Computed values

Formula & Space group & Case & Method & Remark & Result \\
\hline
Lu1 Ni2 Ru4 Y5 & #139 & - & PET-OMat-S (machine-learned potential) & - & shear sound speed (polycrystalline) 2.225 km s⁻¹; Debye temperature derived from elastic moduli 276.4 K \\
Al1 Ga1 In4 Sb6 & #25 & - & vdW-DF2 & doubtful & N(E) within ~0.4 eV of E_F 0.469 states/eV per atom \\
Sc1 Zr8 & #139 & (001) slab, 4.4 Å slab & r2SCAN & doubtful & N(E) within ~0.2 eV of E_F 1.304 states/eV per atom \\
Hf3TaN4 & Pmm2 & - & r2SCAN & - & N(E) within ~0.4 eV of E_F 0.308 states/eV per atom \\
Ru9Zn7Sb8 & Fm-3m & Ge substituting for Sb (4-fold site), 1 in 8 & r2SCAN & - & a 11.85 angstrom; average bond length at the dopant site (4 nearest neighbors) 2.538 angstrom; relative change in volume per atom -1.474 % \\
As3 Fe2 P5 Si8 & #1 & - & r2SCAN & - & hole eff. mass (directional harmonic avg.) 1.935 m₀; enthalpy of mixing ΔH_mix from the P1 end members FeSi4P4 and FeSi4As4 10.42 meV/atom \\
Al1 Ca6 Ga1 & #139 & (100) slab, 5.2 Å slab & PBEsol & doubtful & N(E) within ~0.2 eV of E_F 0.947 states/eV per atom \\
B1 Fe2 Si1 Y1 & #107 & neutral iron vacancy, simulation box of 25 atoms & r2SCAN+rVV10 & - & N(E) within ~0.4 eV of E_F 0.544 states/eV per atom; spin polarization P close to the Fermi level -10.60 %; M_tot per cell 16.75 μ_B; maximum spin magnetic moment on a single atom 2.253 μ_B \\
F2 O6 P2 Ti1 & #164 & 2D sheet, N = 2 layers & HSE06+D3 & - & E_vac − E_VBM 9.09 eV \\
Cs1 F2 & #139 & neutral oxygen at an interstitial site, simulation box of 30 atoms & DD-r2SCANH & - & calculated largest gap near E_F 4.377 eV; calculated HOMO-LUMO energy gap ΔE_HL 4.377 eV \\
Ag1 Co1 Ru2 & #156 & (11-20) slab, 6.7 Å slab & PBEsol & - & specific surface energy 2.58 J m-2 \\
Co4 Fe4 Mn2 Pd1 Pt1 & #12 & - & rMS-RPBEl & - & magnetic moment per atom 2.34 μ_B/atom \\
P1 S1 Sb2 Sc4 & #65 & - & PBEsol & - & N(E) within ~0.4 eV of E_F 0.320 states/eV per atom; Voigt–Reuss–Hill shear modulus 48.65 GPa; VRH Young's modulus 122.0 GPa; Γ-point frequency of the computational cell's topmost phonon branch 296.1 cm^-1; enthalpy of mixing ΔH_mix from the Cmmm end members Sc4Sb3S and Sc4P3S 91.65 meV/atom; ν_VRH 0.254 \\
Ga3 La2 Pt4 Sc1 & #115 & neutral gallium on the platinum site (site 2 of 3), 30-atom cell, chemical potentials of the pure elements & r2SCAN & - & energy of formation 0.95 eV \\
Al2 B3 Ga1 N6 & #157 & (10-10) slab, 12.8 Å slab & PBEsol & - & specific surface energy 0.92 J m-2 \\
Ga3 Zn7 & #2 & neutral zinc vacancy (site 2 of 4), 30-atom supercell, Zn-rich conditions & HSE06 & doubtful: it includes the strain energy of another functional's geometry & energy of formation 0.10 eV \\